DFT results

| Crystal | Symmetry | Case | Method | Remark | Result |
|---|---|---|---|---|---|
| trigonal Pb3Ge13 | P3m1 | +0.75% shear strain between [1-100] and [0001] | LAK | doubtful: it includes the strain energy of another functional's geometry | energy difference ΔE with respect to the unstrained lattice 0.137 meV atom⁻¹ |
| layered perovskite Sr2RuO4 | I4/mmm | +0.8% biaxial strain in the (001) plane | MACE-MPA-0 (machine-learned potential) | - | energy difference ΔE with respect to the unstrained lattice 0.936 meV atom⁻¹; mean in-plane stress (negative in compression) 1.289 GPa |
| In5AlP2As4 | Pm | -0.8% biaxial strain in the (001) plane | PET-MAD-S 1.6 (machine-learned potential) | - | energy difference ΔE with respect to the unstrained lattice 1.366 meV atom⁻¹; mean in-plane stress (negative in compression) -1.035 GPa |
| trigonal HgCd2S2Se | P3m1 | +1.5% shear strain between [0001] and [11-20] | GGA-PBEsol | - | energy difference ΔE with respect to the unstrained lattice 0.250 meV atom⁻¹; τ_shear 0.205 GPa |
| hexagonal YZn3PAs2 | P-6m2 | +2.25% biaxial strain in the (11-20) plane, other dimensions held | DFT-LDA | doubtful | energy difference ΔE with respect to the unstrained lattice 10.16 meV atom⁻¹ |
| cubic perovskite lanthanum aluminum oxide | - | -1% biaxial strain in the (001) plane | PET-OMat-S (machine-learned potential) | - | energy difference ΔE with respect to the unstrained lattice 2.586 meV atom⁻¹; mean in-plane stress (negative in compression) -3.776 GPa |
| Bi4Sb2Te9 | - | sheet, +1% biaxial strain in its plane | r²SCAN+D3(BJ) | - | energy difference ΔE with respect to the unstrained lattice 1.567 meV atom⁻¹; average in-plane stress σ_2D (+ tensile, − compressive) 0.756 N/m |
| Li4Au3Cu3Ge2 | Cm | +2.4% biaxial strain in the (010) plane | PET-MAD-S 1.6 (machine-learned potential) | - | energy difference ΔE with respect to the unstrained lattice 7.550 meV atom⁻¹; mean in-plane stress (negative in compression) 3.022 GPa |